According to r2SCAN+rVV10, the band of the Si-O stretch of OH bonded to Si (mixed with the bend of OH bonded to Si; motion of the slab's own bonds; 6 modes per cell) at the reacting site before the step O-H* + SiMe3(OEt) → O-SiMe2(OEt)* + CH4 on SiO$_2$(101) (α-cristobalite, 4.9 single silanols/nm²) (1.6 nm² cell) (remark: such values missed their lab check in r2SCAN+rVV10) has an intensity-weighted centroid of the harmonic frequencies of 916 cm-1 and a harmonic frequency ω of the deuterated analog (D for H) of 879 cm-1.